DFT results

With DFT-r2SCAN, we obtain for O<sub>C</sub> (next to 6 V) in trigonal TaVCSi (space group P-3m1) (1-in-8 replacement) a density of states within about 0.4 eV of the Fermi energy of 0.438 states/eV per atom.
Calculations on Mn<sub>Mo</sub> (site 2 of 2) in rhombohedral AlMo<sub>2</sub>C (space group R3m) (1-in-14 replacement) with r2SCAN+rVV10 yield a density of states within about 0.4 eV of the Fermi energy of 0.524 states/eV per atom, a spin polarization around the Fermi energy of -1.50 %, a total spin moment m<sub>s</sub> of the cell of 3.554 Bohr magnetons and a largest single-site spin moment (m<sub>max</sub>) of 3.054 Bohr magnetons.
With HSEsol, we obtain for Al<sub>Fe</sub>[0] (14-fold site) in monoclinic ordered Fe<sub>5</sub>Ga<sub>0.5</sub>Al<sub>2.5</sub> (space group C2) (supercell of 32 atoms) a density of states within about 0.4 eV of the Fermi energy of 0.353 states/eV per atom, a spin polarization around the Fermi energy of -40.90 %, a total spin moment m<sub>s</sub> of the cell of 47.34 Bohr magnetons and a largest single-site spin moment (m<sub>max</sub>) of 2.920 Bohr magnetons.
With DFT-PBEsol, we obtain for W<sub>Zr</sub> in tetragonal ZrS (space group P4/nmm) (5% W doping) a density of states within about 0.4 eV of the Fermi energy of 0.543 states/eV per atom.
With DFT-r2SCAN, we obtain for a neutral Ti-on-Ir antisite in TiIrSi (space group Pnma) (24-atom cell) (remark: doubtful: the average over energy may be far from the value at the Fermi level itself, and can even change the other way) a density of states within about 0.4 eV of the Fermi energy of 0.580 states/eV per atom.
Calculations on Ge<sub>Si</sub> in trigonal Al<sub>3</sub>FeLa<sub>3</sub>Si<sub>2</sub> (space group P31m) (1-in-6 replacement) with DFT (LDA) yield a density of states within about 0.4 eV of the Fermi energy of 0.565 states/eV per atom.
With DFT-r2SCAN, we obtain for Sn<sub>In</sub> in orthorhombic InAu<sub>2</sub>Mg<sub>3</sub> (space group Pmc2<sub>1</sub>) (1-in-4 replacement) a density of states within about 0.4 eV of the Fermi energy of 0.273 states/eV per atom.
With DFT-r2SCAN, we obtain for Al<sub>W</sub>[0] in tetragonal AlWTi<sub>2</sub> (space group P4/mmm) (supercell of 32 atoms) a density of states within about 0.4 eV of the Fermi energy of 0.591 states/eV per atom.